Calculated properties

Q: What does GGA-PBEsol give for the (0 0 1) facet of cubic SnF3 (Fm-3m, #225) (4.3 Å thick film)?
A: The CBM depth below vacuum is 4.62 eV.

Q: What does BEEF-vdW give for a neutral Nb vacancy in Nb2VW (P4/mmm) (32-atom cell, from the pure elements) (remark: not the ground state; doubtful: it includes the strain energy of another functional's geometry)?
A: The formation enthalpy is 3.84 eV.

Task: estimate the PET-OMat-S+D3(BJ) (machine-learned potential) result for substitutional iridium on the titanium site (Ir_Ti) in cubic titanium(IV) sulfide (substituted fraction x = 1/16).
Answer: ΔE_sub 3.00 eV

Q: What does r²SCAN give for substitutional platinum on the copper site (Pt_Cu) in hexagonal V4AuCuC2 (P-6m2, #187) (substituted fraction x = 1/4)?
A: The ΔE_sub is -1.79 eV.

Q: What does LDA give for the (0 0 1) facet of monoclinic IrAsTe (P21/c, #14) (15.5 Å thick film)?
A: The VBM depth below vacuum is 5.10 eV.

Task: estimate the GGA-PBEsol result for a neutral nickel-on-antimony antisite defect (Ni_Sb) (4-fold site) in tetragonal La2PdNi4Sb3 (P-4m2, #115) (30-atom supercell, referenced to the pure elements).
Answer: formation enthalpy 2.62 eV

Q: What does HSE06 give for Ir substituting for Ge in A15 Nb3Ge (Pm-3n) (25% Ir)?
A: The D(E) averaged from about 0.4 eV below to about 0.4 eV above EF is 0.731 states/eV per atom.

Task: estimate the WC result for the (1 1 0) facet of tetragonal RuRh2Co (P4/mmm, #123) (7.5 Å thick film) (remark: doubtful: it includes the strain energy of another functional's geometry).
Answer: specific surface energy 2.88 J/m^2

Task: estimate the vdW-DF3-opt1 result for trigonal CaMgTeSO8 (P3m1, #156).
Answer: mean atomic volume 13.9 Å³ per atom

Q: What does HSE06 give for tetragonal Sr2HfTiO6 (I4/m, #87) (remark: doubtful: the cell and its end members may not have kept one structure)?
A: The mixing energy relative to SrTiO3 and SrHfO3 in the I4/mcm structure is 7.867 meV/atom.

Task: estimate the r²SCAN-L result for substitutional molybdenum on the chromium site (Mo_Cr) (12-fold site) in tetragonal Cr5P4 (I4/m, #87) (substituted fraction x = 1/15).
Answer: D(E) averaged from about 0.4 eV below to about 0.4 eV above EF 0.572 states/eV per atom

Task: estimate the optB88-vdW result for Sn substituting for W in WP2 (C2/m) (1 in 12) (remark: doubtful: it includes the strain energy of another functional's geometry).
Answer: ΔE_sub 3.95 eV

Q: What does r²SCAN give for a neutral In vacancy (site 2 of 2) in Au12CuIn3 (Amm2) (32-atom cell)?
A: The D(E) averaged from about 0.4 eV below to about 0.4 eV above EF is 0.303 states/eV per atom.

Task: estimate the HSE06 result for substitutional bromine on the selenium site (Br_Se) (next to 2 Ag, 3 Ca and 1 Y) in monoclinic Ca2YAgSe4 (P2/m, #10) (substituted fraction x = 1/16).
Answer: calculated maximum bandgap in the neighbourhood of the Fermi energy 1.765 eV and calculated occupied-unoccupied gap 0.000 eV

Q: What does GGA-PBEsol give for SrPdAgSi2 (I-4m2)?
A: The K0 is 98 GPa.

Q: What does r²SCAN+rVV10+SOC give for the (1 1 0) facet of tetragonal Ru2PtCuAl2 (P4/mmm, #123) (6.4 Å thick film) (remark: doubtful: it includes the strain energy of another functional's geometry)?
A: The specific surface energy is 2.28 J/m^2.